Simulation summary

Crystal; Space group; Method; Result
Sc₁₂Co₅Al; Immm; GGA-PBEsol; "density ρ 4.31 g/cc; E_compound − E_competing phases -5 meV per atom; total density of states (TDOS) at EF 0.80 per eV per atom"
ordered ZnTe₀.₈Se₀.₂; P3m1; r2SCAN meta-GGA; "density ρ 5.55 g/cc; E_compound − E_competing phases 23 meV per atom; cohesion energy 2.50 eV/atom"